formula  symmetry  case  functional  remark  result
unsupported 6-cation-layer Hf0.5Zr0.5O2 (100) slab cleaved from the antipolar Pbca phase  -  indexing cell: 10.0 × 5.2 × 5.1 Å, cation order: alternating Hf/Zr planes, NH3 coverage: 2 per 27 Å² cell on each face  HSE06 on r2SCAN+rVV10 geometries  not checked against measurements; the bare film is only metastable  energy change from the bare film (per NH3 taken up, negative if favorable) -1.022 eV
reaction Ru(CH2CHCHCH2)(PhEt)* → Ru(PhEt)* + CH2CHCHCH2* on Ru(10-11)  -  PhEt: ethylbenzene  harmonic transition-state theory on rev-vdW-DF2  this method missed its lab check on barriers  log10 of the backward rate constant in s⁻¹ (300 °C, per site at unit coverages) 10.9
amorphous Ga-Zn mixed oxide with a molar Ga-to-Zn ratio of 5:1  -  O atom (bonded to 3 Ga; 2.23 Å from the defect) at an O vacancy holding one H (charge +1; as H on metal; the missing O was bonded to 3 Ga; nearest metals Ga at 1.9 Å, Ga at 2.0 Å, Ga at 2.3 Å, Ga at 3.4 Å and Ga at 3.4 Å)  r2SCAN  not checked against measurements; a learned potential made the glass; without the cell's charged background, about 0.2 eV higher per unit of positive charge; with the core hole its sign may differ  initial-state O 1s binding-energy shift (relative to its element's mean in the defect-free film) 0.41 eV; initial-state O 1s binding-energy shift (relative to the same atom without the defect) 0.38 eV
monoclinic HfO2  -  Fe interstitial defect, net spin moment: 3 μB for charge +3, 4 μB for charge +2  DD-r2SCAN  a lower electronic state was found; the host also self-traps holes; such values missed their lab check  emission width at 0 K (hole capture at charge +2) 0.59 eV
one Ge adatom on the H-saturated 4H-SiC(0001) surface, a single H on each topmost Si atom  -  -  r2SCAN+rVV10  -  distance to the nearest H atom (at the easiest hop's saddle) 1.75 Å; height above the clean surface's outermost atom (at the easiest hop's saddle) 1.40 Å; Bader charge (at the easiest hop's saddle) 0.10 e; magnitude of its Hirshfeld spin moment (at the easiest hop's saddle) 1.47 μB
clean iridium (111) surface  -  reaction OMe* → H2C=O* + H* (ligand's decomposition on a metal; following MeOH → OMe* + H), in-plane supercell area 1.02 nm²  r2SCAN+rVV10  -  activation barrier 0.25 eV; reverse barrier 0.20 eV
hexagonal TaB2  P6/mmm, no. 191  W diffusing by the vacancy mechanism, occupying the Ta lattice site, associated with a missing Ta atom  optB86b-vdW on r2SCAN geometries  not checked against measurements; activation energies built on it missed their lab check  migration barrier (within the (001) plane) 5.61 eV; upper bound on the migration barrier (in all three dimensions) 8.11 eV; top of the highest hop in which the guest moves (above the lowest guest-vacancy pair) 5.14 eV
(101) surface of α-cristobalite SiO2 with 4.9 F/nm²  -  etch step (*O)2SiF2 + Cl(g) → (*O)SiClF2 + *O• (Cl• breaking the Si-O back bond, from the Si side; once the site has reacted with 1 HF), 1.63 nm² slab cell  transition-state theory on rev-vdW-DF2//r2SCAN+rVV10  r2SCAN+rVV10 missed its lab check on barriers; semilocal DFT tends to lower or remove radicals' barriers; without the halogen atom's spin-orbit coupling  log10 of the rate of crossing the barrier in s⁻¹ (from the gas at 1 Torr, per free site, 25 °C) -13.0; log10 of the rate of crossing the barrier in s⁻¹ (from the gas at 1 Torr, per free site, 250 °C) -5.5; log10 of the rate of crossing the barrier in s⁻¹ (from the gas at 1 Torr, per free site, 600 °C) -1.5